Computed values

N6 Nb3 Ta2 V1 (P3m1) (ordered P3m1 structure with 0% unlike-atom pairs) was studied in PET-OMat-S (machine-learned potential), where its total energy minus that of the P3m1 configuration in which 10% of pairs are unlike equals 2.693 meV atom⁻¹.